According to ωB97M-V/C-PCM//B3LYP-D4, the aqueous Si-Si bond oxidation reaction SiH$_2$(OH)-SiH$_2$SiH$_3$ + H$_2$O$_2$ (cluster model of silicon) (3 additional explicit water molecules, 1 M etchant, stepwise oxidation) (remark: this method missed its lab check) has a Gibbs energy of the reactant complex relative to the separated reactants (25 °C) of 22.4 kJ/mol, a Gibbs energy of the first transition state relative to the separated reactants (Si-O forms and H transfer, 25 °C) of 79.6 kJ/mol, a Gibbs energy of the intermediate relative to the separated reactants (adduct, 25 °C) of 80.8 kJ/mol, a Gibbs energy of the second transition state relative to the separated reactants (Si-O forms, Si-Si breaks, O-O breaks and H transfer, 25 °C) of 107.9 kJ/mol and a Gibbs energy of the product complex relative to the separated reactants (25 °C) of -506.2 kJ/mol. According to r2SCAN with semicore states, an O atom (bonded to 1 In, 1 Ga and 2 Zn at 1.84 to 2.38 Å) (the higher in coupling of 2 such) in amorphous phase of In-Ga-Zn-O with 1:1:4 cation stoichiometry (quenched structure 2, no defects) (remark: such values missed their lab check; a learned potential made the glass) has a quadrupole coupling C_Q of ¹⁷O of 3.49 MHz. According to r2SCAN, HfO2 [P21/c] (baddeleyite structure, axes a < b < c, β = 100°) has a Bader charge of O (on the site beside 3 Hf) of -1.30 e, a Bader charge of Hf (on the site beside 7 O) of 2.66 e and a Bader charge of O (on the site beside 4 Hf and 2 O) of -1.36 e. At the transition-state theory on r2SCAN+rVV10 level, the reaction Si-C + HBr → Si-Br + H-C of one molecule with one Si-C bond in a-SiBCN containing 8 at.% H (Si$_{28}$B$_{24}$N$_{54}$C$_8$H$_{10}$ cell) (scissile bond of 1.93 Å chosen to give a low-energy transition structure, attacked Si center bearing 3 N and 1 C, departing C bearing 2 B and 2 Si, angled 95°, 112° and 129° from that bond) (remark: not checked against measurements; the glass is a bond-switching model; no tunnelling or back reaction) shows a log10 of the prefactor in s⁻¹ (including the zero-point term, 25 °C) of 13.3, a log10 of the prefactor in s⁻¹ (including the zero-point term, 400 °C) of 12.7 and a log10 of the prefactor in s⁻¹ (including the zero-point term, 900 °C) of 12.6.